Calculated properties

## AuAl2 (Fm-3m), Ti on Au's site
RPBE on r²SCAN geometries results
remark: not checked against measurements
solution energy (against bulk Ti and bulk Au): 3.28 eV

## hexagonal NNb (#187), platinum dopant on a niobium site (Pt<sub>Nb</sub>), rich limits set by the pure elements or spontaneous vacancies, ignoring other compounds
PBEsol on r²SCAN geometries results
remark: not checked against measurements
solution energy (Nb-rich, Pt from bulk Pt): 4.55 eV
solution energy (N-rich, Pt from bulk Pt): 1.89 eV

## Mn atom dissolved interstitially in amorphous Si<sub>3</sub>N<sub>4</sub>, charge +3, Fermi level at mid-gap, mean over cells' lowest sites
DD-PBE0 on r²SCAN geometries results
remark: not checked against measurements; a learned potential made the glass; charge or spin leaves the guest in some cells; the guest binds to a flaw of the glass in some cells; the glass settled further in some cells
solution energy (against a free Mn atom): -0.30 eV

## TiSi (Pnma), Sc on Ti's site, rich limits set by the pure elements or spontaneous vacancies, ignoring other compounds
r2SCAN results
remark: not checked against measurements
solution energy (Ti-rich, Sc from bulk Sc): 0.21 eV
solution energy (Si-rich, Sc from bulk Sc): -1.40 eV

## Co atom dissolved interstitially in amorphous TiSi<sub>2</sub>O<sub>6</sub>, charge +2, Fermi level at mid-gap, mean over cells' lowest sites
HSE06 on r²SCAN geometries results
remark: not checked against measurements; a learned potential made the glass; the glass settled further in some cells
solution energy (against a free Co atom): -4.34 eV

## RhAl (Pm-3m), I trapped at a vacancy of Al, I next to 8 Rh and 6 Al, including the vacancy's formation, I taken from I2 gas, removed Al referred to the pure element
PBEsol on rescaled r²SCAN geometries results
remark: not checked against measurements
solution energy (without zero-point energy): 6.01 eV
solution energy (with zero-point energy from r2SCAN): 6.03 eV

## hexagonal Zr (#194), palladium at a substitutional site (Pd<sub>Zr</sub>)
PBEsol on r²SCAN geometries results
remark: not checked against measurements
solution energy (against bulk Pd): -0.65 eV

## amorphous As<sub>2</sub>Se<sub>3</sub> network, one CO2 molecule, at one cell's lowest site, centred 2.37 Å from the nearest atom of the undisturbed glass, closest contact O to As 2.97 Å
rev-vdW-DF2 on r²SCAN+rVV10 geometries results
remark: not checked against measurements; a learned potential made the glass
solution energy (from the free gas, negative if bound): 0.03 eV

## Ni2Si (Pnma), Nb on Ni's site, the lowest of the inequivalent sites, rich limits set by the pure elements or spontaneous vacancies, ignoring other compounds
r2SCAN results
remark: not checked against measurements
solution energy (Ni-rich, Nb from bulk Nb): 1.00 eV
solution energy (Si-rich, Nb from bulk Nb): 0.20 eV

## trigonal NNb<sub>2</sub> (#162), germanium dopant on a nitrogen site (Ge<sub>N</sub>), the lowest of the inequivalent sites
optB86b-vdW on r²SCAN geometries results
remark: not checked against measurements
solution energy (against bulk Ge and N2): 5.60 eV

## hexagonal Si<sub>3</sub>Ti<sub>5</sub> (#193), one F atom captured by the Si monovacancy, F next to 3 Ti, including the vacancy's formation, F taken from F2 gas, removed Si referred to the pure element
r2SCAN results
remark: not checked against measurements
solution energy (without zero-point energy): -0.32 eV
solution energy (with zero-point energy): -0.31 eV

## TaC (Fm-3m), Pd on Ta's site, rich limits set by the pure elements or spontaneous vacancies, ignoring other compounds
optB86b-vdW on r²SCAN geometries results
remark: not checked against measurements
solution energy (Ta-rich, Pd from bulk Pd): 3.90 eV
solution energy (C-rich, Pd from bulk Pd): 3.30 eV

## orthorhombic RhSi (#62), nickel dopant on a rhodium site (Ni<sub>Rh</sub>), rich limits set by the pure elements or spontaneous vacancies, ignoring other compounds
RPBE on r²SCAN geometries results
remark: not checked against measurements
solution energy (Rh-rich, Ni from bulk Ni): 0.70 eV
solution energy (Si-rich, Ni from bulk Ni): -0.88 eV

## cubic NW (#221), indium dopant on a tungsten site (In<sub>W</sub>)
r2SCAN results
remark: not checked against measurements
solution energy (against bulk In and bulk W): 3.83 eV

## Fe atom dissolved interstitially in amorphous HfO<sub>2</sub>, charge +1, Fermi level at mid-gap, mean over cells' lowest sites
HSE06 on r²SCAN geometries results
remark: not checked against measurements; a learned potential made the glass; the glass settled further in some cells
solution energy (against a free Fe atom): -2.92 eV

## hexagonal AlCTi<sub>2</sub> (#194), chlorine interstitial (Cl<sub>i</sub>), most stable site, Cl next to 2 Ti and 3 Al, Cl taken from HCl with release of H2
PBEsol on rescaled r²SCAN geometries results
remark: not checked against measurements
solution energy (without zero-point energy): 1.52 eV
solution energy (with zero-point energy from r2SCAN): 1.52 eV